Calculated properties

Crystal	Symmetry	System	Theory	Remark	Result
Si vacancy on Ni/Si-terminated fluorite NiSi2(331)	-	bulk-truncated surface, most stable termination	RPBE	the same calculation in r2SCAN missed its lab check on pure metals' adatoms; which defect holds an off-stoichiometry is unsure; this ideal face wouldn't be stable in equilibrium	sum of formation and migration energies for diffusion along [-110], stoichiometric composition at 300 °C 1.67 eV; effective diffusion barrier across [-110], formation energy plus migration barrier, stoichiometric crystal at 300 °C 2.31 eV
orthorhombic rhodium silicide	Pnma	V_RhV_Si	DFT-PBEsol	the same calculation in r2SCAN missed its lab check on diffusion in compounds; a lower path may exist	activation energy for diffusion along c (formation + migration), stoichiometric crystal at 300 °C 5.66 eV
orthorhombic hafnium monosilicide	Pnma	complex of one Si atom on an Hf site and one Hf vacancy	DFT-r2SCAN	this method missed its lab check on diffusion in compounds; a lower path may exist	activation energy for diffusion along c (formation + migration), stoichiometric crystal at 300 °C 8.52 eV
single iridium atom adsorbed on the silicon-terminated (011) face of IrSi in the MnP structure	-	bulk-truncated surface, most stable termination	RPBE	the same calculation in r2SCAN missed its lab check on pure metals' adatoms; the perfect crystal would probably distort at 0 K; the crystal distorts easily, so it may depend on the cell; may not be converged with the cell's size	effective diffusion barrier across [100], formation energy plus migration barrier, stoichiometric crystal at 300 °C 2.31 eV